1. PtAu2Sn2Ge2 in C2/m, 119Sn Mössbauer spectrum: r²SCAN δ$_{IS}$ (Sn, rel. to CaSnO$_3$ or SnO$_2$) 2.33 mm/s, quadrupole splitting (QS) at the Sn site -1.43 mm/s, EFG tensor eigenvalue V$_{zz}$ for Sn 16.8 ×10²¹ V/m², Sn quadrupolar asymmetry parameter η$_Q$ 0.40
2. monoclinic In2 Se5 Sn2 in C2/m, 119Sn Mössbauer spectrum: r2SCAN+rVV10 δ$_{IS}$ (Sn, rel. to CaSnO$_3$ or SnO$_2$) 3.67 mm/s, quadrupole splitting (QS) at the Sn site -0.09 mm/s, EFG tensor eigenvalue V$_{zz}$ for Sn 1.12 ×10²¹ V/m², Sn quadrupolar asymmetry parameter η$_Q$ 0.34
3. NiPdSn in P21/m, 119Sn Mössbauer spectrum: r²SCAN δ$_{IS}$ (Sn, rel. to CaSnO$_3$ or SnO$_2$) 1.64 mm/s, quadrupole splitting (QS) at the Sn site 0.56 mm/s, EFG tensor eigenvalue V$_{zz}$ for Sn -6.54 ×10²¹ V/m², Sn quadrupolar asymmetry parameter η$_Q$ 0.40
4. monoclinic Cl9 Cr2 Cs3 Sn1 in C2, 119Sn Mössbauer spectrum: r2SCAN+rVV10 δ$_{IS}$ (Sn, rel. to CaSnO$_3$ or SnO$_2$) 4.08 mm/s, quadrupole splitting (QS) at the Sn site -0.63 mm/s, EFG tensor eigenvalue V$_{zz}$ for Sn 6.76 ×10²¹ V/m², Sn quadrupolar asymmetry parameter η$_Q$ 0.90
5. hexagonal Cu1 Mg3 Ru2 Sn3 in P$\bar{6}$2m, 119Sn Mössbauer spectrum: r²SCAN δ$_{IS}$ (Sn, rel. to CaSnO$_3$ or SnO$_2$) 1.61 mm/s, quadrupole splitting (QS) at the Sn site -0.77 mm/s, EFG tensor eigenvalue V$_{zz}$ for Sn 8.87 ×10²¹ V/m², Sn quadrupolar asymmetry parameter η$_Q$ 0.50
6. monoclinic Ag1 Pd4 Sn1 in C2/m, 119Sn Mössbauer spectrum: r²SCAN δ$_{IS}$ (Sn, rel. to CaSnO$_3$ or SnO$_2$) 1.53 mm/s, quadrupole splitting (QS) at the Sn site -0.43 mm/s, EFG tensor eigenvalue V$_{zz}$ for Sn 5.24 ×10²¹ V/m², Sn quadrupolar asymmetry parameter η$_Q$ 0.09
7. hexagonal Al3 Ba5 In2 Sn1 in P$\bar{6}$m2, 119Sn Mössbauer spectrum: r²SCAN δ$_{IS}$ (Sn, rel. to CaSnO$_3$ or SnO$_2$) 1.98 mm/s, quadrupole splitting (QS) at the Sn site -0.21 mm/s, EFG tensor eigenvalue V$_{zz}$ for Sn 2.48 ×10²¹ V/m², Sn quadrupolar asymmetry parameter η$_Q$ 0.00
8. tetragonal Al1 Pd2 Sn1 Sr1 in P4/nmm, 119Sn Mössbauer spectrum: r²SCAN δ$_{IS}$ (Sn, rel. to CaSnO$_3$ or SnO$_2$) 1.84 mm/s, quadrupole splitting (QS) at the Sn site -0.16 mm/s, EFG tensor eigenvalue V$_{zz}$ for Sn 1.87 ×10²¹ V/m², Sn quadrupolar asymmetry parameter η$_Q$ 0.00
9. tetragonal Ga1 Ge1 Sn2 in I$\bar{4}$2d, 119Sn Mössbauer spectrum: r²SCAN δ$_{IS}$ (Sn, rel. to CaSnO$_3$ or SnO$_2$) 2.06 mm/s, quadrupole splitting (QS) at the Sn site -0.39 mm/s, EFG tensor eigenvalue V$_{zz}$ for Sn 4.53 ×10²¹ V/m², Sn quadrupolar asymmetry parameter η$_Q$ 0.44
10. Rh2ZnSn in Fm-3m, 119Sn Mössbauer spectrum: r²SCAN δ$_{IS}$ (Sn, rel. to CaSnO$_3$ or SnO$_2$) 1.22 mm/s, quadrupole splitting (QS) at the Sn site 0.00 mm/s
11. hexagonal Hf6 Nb1 Sn2 in P$\bar{6}$2m, 119Sn Mössbauer spectrum: r²SCAN δ$_{IS}$ (Sn, rel. to CaSnO$_3$ or SnO$_2$) 1.62 mm/s, quadrupole splitting (QS) at the Sn site -0.34 mm/s, EFG tensor eigenvalue V$_{zz}$ for Sn 4.06 ×10²¹ V/m², Sn quadrupolar asymmetry parameter η$_Q$ 0.00
12. hexagonal Ba5 In5 Sn1 in P$\bar{6}$m2, 119Sn Mössbauer spectrum: r²SCAN δ$_{IS}$ (Sn, rel. to CaSnO$_3$ or SnO$_2$) 2.02 mm/s, quadrupole splitting (QS) at the Sn site 0.01 mm/s
13. tetragonal Bi1 Ga2 Sn2 in P4/mbm, 119Sn Mössbauer spectrum: r2SCAN+rVV10 δ$_{IS}$ (Sn, rel. to CaSnO$_3$ or SnO$_2$) 2.55 mm/s, quadrupole splitting (QS) at the Sn site -0.44 mm/s, EFG tensor eigenvalue V$_{zz}$ for Sn 5.33 ×10²¹ V/m², Sn quadrupolar asymmetry parameter η$_Q$ 0.09
14. orthorhombic La1 Ni2 Sn1 in Pnma, 119Sn Mössbauer spectrum: r²SCAN δ$_{IS}$ (Sn, rel. to CaSnO$_3$ or SnO$_2$) 1.53 mm/s, quadrupole splitting (QS) at the Sn site -1.00 mm/s, EFG tensor eigenvalue V$_{zz}$ for Sn 11.8 ×10²¹ V/m², Sn quadrupolar asymmetry parameter η$_Q$ 0.35
15. Rh3In3Sn in R-3m, 119Sn Mössbauer spectrum: r²SCAN δ$_{IS}$ (Sn, rel. to CaSnO$_3$ or SnO$_2$) 1.48 mm/s, quadrupole splitting (QS) at the Sn site -1.24 mm/s, EFG tensor eigenvalue V$_{zz}$ for Sn 15.0 ×10²¹ V/m², Sn quadrupolar asymmetry parameter η$_Q$ 0.00
16. monoclinic SnCl$_4$·8H$_2$O in C2/c, 119Sn Mössbauer spectrum: r2SCAN+rVV10 δ$_{IS}$ (Sn, rel. to CaSnO$_3$ or SnO$_2$) 0.41 mm/s, quadrupole splitting (QS) at the Sn site 0.24 mm/s, EFG tensor eigenvalue V$_{zz}$ for Sn -2.79 ×10²¹ V/m², Sn quadrupolar asymmetry parameter η$_Q$ 0.57
17. monoclinic Ca2 Ga1 N1 Sn1 in P2$_1$/m, 119Sn Mössbauer spectrum: r²SCAN δ$_{IS}$ (Sn, rel. to CaSnO$_3$ or SnO$_2$) 1.91 mm/s, quadrupole splitting (QS) at the Sn site -0.38 mm/s, EFG tensor eigenvalue V$_{zz}$ for Sn 4.06 ×10²¹ V/m², Sn quadrupolar asymmetry parameter η$_Q$ 0.85
18. Ni9SnSb2 in P4/mmm, 119Sn Mössbauer spectrum: r²SCAN δ$_{IS}$ (Sn, rel. to CaSnO$_3$ or SnO$_2$) 1.38 mm/s, quadrupole splitting (QS) at the Sn site 0.03 mm/s, EFG tensor eigenvalue V$_{zz}$ for Sn -0.31 ×10²¹ V/m², Sn quadrupolar asymmetry parameter η$_Q$ 0.00
19. orthorhombic S5 Sn1 Te1 Tl2 in Cmc2$_1$, 119Sn Mössbauer spectrum: r2SCAN+rVV10 δ$_{IS}$ (Sn, rel. to CaSnO$_3$ or SnO$_2$) 1.37 mm/s, quadrupole splitting (QS) at the Sn site 0.89 mm/s, EFG tensor eigenvalue V$_{zz}$ for Sn -10.6 ×10²¹ V/m², Sn quadrupolar asymmetry parameter η$_Q$ 0.33
20. monoclinic Br6 In2 Mn1 Sn1 in P2$_1$/c, 119Sn Mössbauer spectrum: r2SCAN+rVV10 δ$_{IS}$ (Sn, rel. to CaSnO$_3$ or SnO$_2$) 4.19 mm/s, quadrupole splitting (QS) at the Sn site 0.14 mm/s, EFG tensor eigenvalue V$_{zz}$ for Sn 1.44 ×10²¹ V/m², Sn quadrupolar asymmetry parameter η$_Q$ 0.97
21. Pd8In2Sn in C2/m, 119Sn Mössbauer spectrum: r²SCAN δ$_{IS}$ (Sn, rel. to CaSnO$_3$ or SnO$_2$) 1.52 mm/s, quadrupole splitting (QS) at the Sn site 0.62 mm/s, EFG tensor eigenvalue V$_{zz}$ for Sn -7.36 ×10²¹ V/m², Sn quadrupolar asymmetry parameter η$_Q$ 0.35
22. monoclinic Bi2 In3 Sn1 in C2/c, 119Sn Mössbauer spectrum: r2SCAN+rVV10 δ$_{IS}$ (Sn, rel. to CaSnO$_3$ or SnO$_2$) 2.79 mm/s, quadrupole splitting (QS) at the Sn site 0.76 mm/s, EFG tensor eigenvalue V$_{zz}$ for Sn -9.15 ×10²¹ V/m², Sn quadrupolar asymmetry parameter η$_Q$ 0.04
23. Fe2Ni9Sn in P4/mmm, 119Sn Mössbauer spectrum: r²SCAN δ$_{IS}$ (Sn, rel. to CaSnO$_3$ or SnO$_2$) 1.38 mm/s, quadrupole splitting (QS) at the Sn site -0.21 mm/s, EFG tensor eigenvalue V$_{zz}$ for Sn 2.50 ×10²¹ V/m², Sn quadrupolar asymmetry parameter η$_Q$ 0.00
24. ZnSnP14 in Pnma, 119Sn Mössbauer spectrum: r²SCAN δ$_{IS}$ (Sn, rel. to CaSnO$_3$ or SnO$_2$) 3.30 mm/s, quadrupole splitting (QS) at the Sn site 1.64 mm/s, EFG tensor eigenvalue V$_{zz}$ for Sn -19.7 ×10²¹ V/m², Sn quadrupolar asymmetry parameter η$_Q$ 0.19
25. orthorhombic Ge2 La3 Sn2 in Immm, 119Sn Mössbauer spectrum: r²SCAN δ$_{IS}$ (Sn, rel. to CaSnO$_3$ or SnO$_2$) 2.05 mm/s, quadrupole splitting (QS) at the Sn site 1.58 mm/s, EFG tensor eigenvalue V$_{zz}$ for Sn -18.8 ×10²¹ V/m², Sn quadrupolar asymmetry parameter η$_Q$ 0.32
26. rhombohedral Ca1 I6 Sn2 in R$\bar{3}$m, 119Sn Mössbauer spectrum: r2SCAN+rVV10 δ$_{IS}$ (Sn, rel. to CaSnO$_3$ or SnO$_2$) 4.06 mm/s, quadrupole splitting (QS) at the Sn site -0.06 mm/s, EFG tensor eigenvalue V$_{zz}$ for Sn 0.70 ×10²¹ V/m², Sn quadrupolar asymmetry parameter η$_Q$ 0.00
27. orthorhombic Ba2 S5 Sn1 Zn1 in Cmc2$_1$, 119Sn Mössbauer spectrum: r2SCAN+rVV10 δ$_{IS}$ (Sn, rel. to CaSnO$_3$ or SnO$_2$) 1.20 mm/s, quadrupole splitting (QS) at the Sn site 0.99 mm/s, EFG tensor eigenvalue V$_{zz}$ for Sn -11.8 ×10²¹ V/m², Sn quadrupolar asymmetry parameter η$_Q$ 0.32
28. Ca2SnS4 in Cmmm, 119Sn Mössbauer spectrum: r2SCAN+rVV10 δ$_{IS}$ (Sn, rel. to CaSnO$_3$ or SnO$_2$) 1.08 mm/s, quadrupole splitting (QS) at the Sn site -0.16 mm/s, EFG tensor eigenvalue V$_{zz}$ for Sn 1.94 ×10²¹ V/m², Sn quadrupolar asymmetry parameter η$_Q$ 0.39
29. rhombohedral Ag1 Au1 Sn1 in R$\bar{3}$m, 119Sn Mössbauer spectrum: r²SCAN δ$_{IS}$ (Sn, rel. to CaSnO$_3$ or SnO$_2$) 2.46 mm/s, quadrupole splitting (QS) at the Sn site 0.04 mm/s
30. tetragonal Co1 Rh1 Sn4 in I4/mcm, 119Sn Mössbauer spectrum: r²SCAN δ$_{IS}$ (Sn, rel. to CaSnO$_3$ or SnO$_2$) 2.02 mm/s, quadrupole splitting (QS) at the Sn site 0.57 mm/s, EFG tensor eigenvalue V$_{zz}$ for Sn -6.61 ×10²¹ V/m², Sn quadrupolar asymmetry parameter η$_Q$ 0.45
31. tetragonal Ba3 Bi1 Sn4 in I4/mcm, 119Sn Mössbauer spectrum: r²SCAN δ$_{IS}$ (Sn, rel. to CaSnO$_3$ or SnO$_2$) 2.30 mm/s, quadrupole splitting (QS) at the Sn site -0.62 mm/s, EFG tensor eigenvalue V$_{zz}$ for Sn 7.38 ×10²¹ V/m², Sn quadrupolar asymmetry parameter η$_Q$ 0.29
32. orthorhombic Ni1 Pd3 Sn2 in Ibam, 119Sn Mössbauer spectrum: r²SCAN δ$_{IS}$ (Sn, rel. to CaSnO$_3$ or SnO$_2$) 1.69 mm/s, quadrupole splitting (QS) at the Sn site 0.63 mm/s, EFG tensor eigenvalue V$_{zz}$ for Sn -7.56 ×10²¹ V/m², Sn quadrupolar asymmetry parameter η$_Q$ 0.11